DFT results

| Compound | Space group | System | Method | Remark | Result |
|---|---|---|---|---|---|
| MgPd₂Zr | P4/mmm | - | HSE06 hybrid DFT | - | ΔEf -0.79 eV per atom |
| Cd₄S₃Te₂Zn | Cm | - | r2SCAN meta-GGA | - | crystal density 5.179 g/cm3; average nearest-neighbour interatomic distance 2.526 Å; a 14.19 Å; b-axis lattice constant 4.294 Å; cell length c 10.50 Å; cell angle beta (conventional cell) 119.7 degrees |
| 1T-SiTe₂ | - | uniaxially strained by -1.5% along [11-20] | HSE06+D3(BJ) | - | theoretical bandgap 0.00 eV |
| FeIr2Rh | I-4m2 | - | SevenNet-l3i5 (machine-learned potential) | - | lowest zone-centre optic mode frequency (negative when imaginary) 87.58 cm^-1 |
| Ga₂MgN₄Sn | Pmm2 | uniaxially strained by -1.2% along [010] | HSE06 hybrid DFT | - | atomic volume 12.5 Å^3/atom |
| La2NiSb | Pnma | - | BEEF-vdW | - | ΔEf -0.82 eV per atom |
| NiTe₄Y₅ | I4/m | - | DFT (PBEsol) | - | elastic stiffness c33 160.6 GPa; elastic stiffness c44 22.20 GPa; Poisson's ratio (Hill) 0.279; vL (polycrystal) 4.135 km s⁻¹; aggregate shear-wave velocity VS 2.289 km s⁻¹; Debye temperature from elastic constants 253.2 K |
| AsO₆PtTl | P312 | - | TM | - | ΔEf -0.97 eV per atom |
| LaPt₂Zn₃ | P6/mmm | - | DFT (PBEsol) | - | atomic volume 17.7 Å^3/atom |
| Ba₂GeZn₂ | C2/c | - | r2SCAN+SOC | doubtful: it includes the strain energy of another functional's geometry | ΔEf -0.31 eV per atom |
| Al₂AsIn₃Sb₄ | Imm2 | - | HSE06 hybrid DFT | - | theoretical bandgap 0.76 eV |
| AlLaZn₃ | I4mm | uniaxially strained by +1.6% along [110] | DFT-LDA | - | atomic volume 18.7 Å^3/atom |